## amorphous SiO2, reaction Si-O + CH3OH → Si-OCH3 + H-O of one molecule with one Si-O bond, at one 1.61 Å bond picked as typical, with the attacked Si bonded to 4 O, and the leaving O to 2 Si at an angle of 158° to the bond, at the transition state
r²SCAN+rVV10 results
remark: a learned potential made the glass
d(Si–O) between the attacked and leaving atoms: 2.13 Å
distance between the attacked Si and the O of the molecule: 1.70 Å
interatomic distance between the reacting molecule's O and the migrating H: 1.60 Å
d(O_leaving–H_transferred): 1.00 Å

## organosilicate glass (SiCOH) with two methyl groups to three Si (modelled as Si27C18O45H54), reaction Si-O + HF → Si-F + H-O of one molecule with one Si-O bond, at one 1.64 Å bond picked for a low product, with the attacked Si bonded to 3 O and 1 C, and the leaving O to 2 Si at an angle of 134° to the bond, with the molecule beside it, before it reacts
r²SCAN+rVV10 results
remark: the glass is a bond-switching model
d(Si–O) between the attacked and leaving atoms: 1.66 Å
distance between the attacked Si and the F of the molecule: 3.62 Å
interatomic distance between the reacting molecule's F and the migrating H: 0.95 Å
d(O_leaving–H_transferred): 1.63 Å